* Mn5Si3 (P63/mcm), +1% biaxial strain in the (0001) plane, other dimensions held: PBEsol (remark: doubtful: the average over energy may be far from the value at the Fermi level itself, and can even change the other way) density of electronic states g(E) within roughly 0.4 eV on either side of the Fermi level 1.209 states/eV per atom
* ZrAg5 (P4/mmm, no. 123): PBEsol volume 17.4 Å^3/atom
* Sr3PbSn2O9 (P-3m1): HSE06 unit-cell parameter a 5.809 Å, unit-cell parameter c 7.126 Å, density 6.789 g/cm^3, average nearest-neighbor distance 2.208 Å, distance from oxygen to the closest atom in its first coordination shell 2.027 Å, longest O–X distance (X = first-shell neighbor) 2.104 Å
* HgSb2SeSCl2 (Cm, no. 8), under biaxial strain of -2% in the (100) plane: DD-RSH-CAM calculated smallest valence-to-conduction band gap at the same k-point 2.061 eV